Calculated properties

Q: What does r²SCAN on HSE06 geometries give for the S–Sc complex (S_N–Sc_Al) in 2H-AlN (charge 0, spin 1/2, about Cs symmetry, nucleus: Al with 4 N at 1.84 to 1.91 Å, 3.1 Å from the atom with the most spin, mean of 2 alike) (remark: the isotropic part lacks core polarization)?
A: The ²⁷Al Fermi contact coupling A_iso is 1.36 MHz and the ²⁷Al anisotropic hyperfine constant b (A∥ = a + 2b) is 2.29 MHz.